Q: What does DFT-r2SCAN give for triclinic TiPd$_4$Au$_5$ [P-1]?
A: The resistivity times mean free path along worst axis is 23.7 ×10⁻¹⁶ Ω m².